Computed values

Formula & Symmetry & Method & Result \\
\hline
BeGeN2 & Pna21 & DFT (r2SCAN) & mean Be on-site force constant 212 N/m; mean Ge on-site force constant 484 N/m; mean N on-site force constant 356 N/m \\
cubic potassium thioantimonite (K$_3$SbS$_3$) & P2$_1$3 & r2SCAN+rVV10 & mean K on-site force constant 33 N/m; mean Sb on-site force constant 184 N/m; mean S on-site force constant 85 N/m \\
orthorhombic molybdenum diphosphide (MoP$_2$) & Cmc2$_1$ & DFT (r2SCAN) & mean Mo on-site force constant 334 N/m; mean P on-site force constant 227 N/m \\
Sc6IrO12 & R-3 & DFT (r2SCAN) & mean Sc on-site force constant 234 N/m; mean Ir on-site force constant 733 N/m; mean O on-site force constant 208 N/m \\
cubic Ni$_2$VGa & Fm$\bar{3}$m & DFT (r2SCAN) & mean Ni on-site force constant 74 N/m; mean V on-site force constant 153 N/m; mean Ga on-site force constant 157 N/m \\
monoclinic Ca$_2$Mg(BO$_3$)$_2$ & C2/m & DFT (r2SCAN) & mean Ca on-site force constant 112 N/m; mean Mg on-site force constant 186 N/m; mean B on-site force constant 636 N/m; mean O on-site force constant 317 N/m \\
trigonal Bi$_4$SnS$_7$ & P$\bar{3}$m1 & r2SCAN+rVV10 & mean Bi on-site force constant 96 N/m; mean Sn on-site force constant 54 N/m; mean S on-site force constant 73 N/m \\
NaGaGe$_2$O$_6$ clinopyroxene & - & DFT (r2SCAN) & mean Na on-site force constant 52 N/m; mean Ga on-site force constant 253 N/m; mean Ge on-site force constant 598 N/m; mean O on-site force constant 278 N/m \\
triclinic InV$_2$O$_6$ & P$\bar{1}$ & r2SCAN+U & mean In on-site force constant 205 N/m; mean V on-site force constant 488 N/m; mean O on-site force constant 230 N/m \\
vlodavetsite (Ca$_2$Al(SO$_4$)$_2$ClF$_2$·4H$_2$O) & - & DFT (r2SCAN) & mean Ca on-site force constant 133 N/m; mean Al on-site force constant 388 N/m; mean H on-site force constant 264 N/m; mean S on-site force constant 1245 N/m; mean Cl on-site force constant 58 N/m; mean O on-site force constant 444 N/m \\
CsTiBr3 & C2/m & r2SCAN+U+rVV10 & mean Cs on-site force constant 19 N/m; mean Ti on-site force constant 115 N/m; mean Br on-site force constant 57 N/m \\
rhombohedral LiErSe$_2$ & R$\bar{3}$m & DFT (r2SCAN) & mean Li on-site force constant 14 N/m; mean Er on-site force constant 128 N/m; mean Se on-site force constant 95 N/m \\